Calculated properties

a single W adatom on Mo(110) with Zn in a quarter of its top layer
functional: RPBE
remark: not checked against measurements; the added element's arrangement is assumed
lowest hopping diffusion barrier: 1.703 eV
E_a for exchange with a surface atom: 1.082 eV

reaction Ir(CH2CHCHCH2)(Cp)* → Ir(Cp)* + CH2CHCHCH2* on Ir(111) precovered with 7.4 O per nm², 1.61 nm² surface supercell
functional: harmonic transition-state theory on rev-vdW-DF2
remark: this method missed its lab check on clean surfaces' barriers; DFT didn't follow the whole path; may be too fast, as any rise to the separated fragments isn't counted
log₁₀ of the forward rate constant k_f (s⁻¹) at 200 °C: 3.2
log₁₀ of the forward rate constant k_f (s⁻¹) at 300 °C: 5.0
log₁₀ of the forward rate constant k_f (s⁻¹) at 400 °C: 6.3
log10 of the reactive sticking coefficient at 300 °C, neglecting site blocking by the layer: -3.4

NaCl-type GaN with 2.08% Li and 4.17% Ti substitution on the cation sublattice, no applied stress, one SQS realization with cell contents Ga45Ti2LiN48
functional: r2SCAN
remark: the same calculation in r2SCAN+rVV10 missed its lab check
total energy relative to the wurtzite structure: 838.0 meV per formula unit

Ta3N5 glass, reaction Ta-N + H2S → Ta-SH + H-N of one molecule with one Ta-N bond, lowest located in a site search for this bond type
functional: r²SCAN+rVV10
remark: this method missed its lab check on reaction energies; a learned potential made the glass; the search is unsure in glasses with a metal; the attacked bond doesn't fully break
energy of the product minus that of the free molecule plus the empty glass: -0.40 eV

a 4-atom Mn cluster on TiN(111), with a full layer of F in the places of the next N, lowest form found, unreacted with the surface
functional: RPBE
remark: the same calculation in r2SCAN+rVV10 missed its lab check; rests on an intact structure that is metastable against reacting with the surface; a cluster changed between flat and heaped in this method; an idealized termination
E_b = (E_slab + n E_atom − E_cluster/slab)/n: 1.06 eV
E_2 + E_2 − E_N (adsorbed clusters, N the total number of atoms): 2.31 eV

monolayer H-WTe2 on a polar monolayer of α-In2Se3-type Ga2S3, 1×1 on 1×1 cells, the polar layer strained to fit, the polar layer's dipole towards H-WTe2, which lies on its fourfold side
functional: rev-vdW-DF2
remark: not checked against measurements
valence band edge E_v relative to the vacuum above the top surface: -4.924 eV
vacuum-aligned CBM (top-side vacuum reference): -3.781 eV

zircon-type hafnium(IV) silicate, Vac_O-Si_Hf pair, q = -1, point group C1
functional: r2SCAN
average Si–O bond length over 3 bonds to the defect Si: 1.746 Å
total magnetic moment (spin contribution): 1 μB

amorphous ternary oxide containing indium and zinc in a mole ratio of 1 to 2, O atom (bonded to 1 In and 2 Zn at 1.94 to 2.10 Å), quenched, defect-free, sample ID 6
functional: HSE06 on r²SCAN geometries
remark: such values missed their lab check; a learned potential made the glass
¹⁷O quadrupole coupling constant (C_Q): 3.74 MHz